DFT results

| Compound | Symmetry | Method | ΔH_f [eV atom⁻¹] | lab value |
|---|---|---|---|---|
| Zr2MoO6 | P-1 | r2SCAN+U | -3.17 | - |
| Rb2PbBr4 | No. 55 | r2SCAN+rVV10 | -1.60 | - |
| CdZn3SeS3 | R3m | HSEsol | -0.88 | - |
| Sr6Zr3O10S2 | No. 14 | r²SCAN | -3.30 | - |
| ZnBe2O3 | No. 36 | HSEsol | -2.48 | - |
| KTlTa2Te2O12 | No. 44 | HSE | -1.87 | - |
| CaIn2O4 | Fd-3m | r²SCAN | -2.25 | - |
| CuGaSiTe4 | I-4 | r2SCAN+rVV10 | -0.20 | - |
| ZrCuHg | Pnma | r²SCAN | -0.06 | - |
| WRePt2 | Pmm2 | r²SCAN | -0.18 | - |
| Ca2AuAs | No. 11 | r²SCAN | -1.15 | - |
| B1 vanadium monocarbide | - | r²SCAN | -0.53 | formation enthalpy = -101.7 kJ/mol, or -0.527 eV/atom (NaCl type, 298 K) |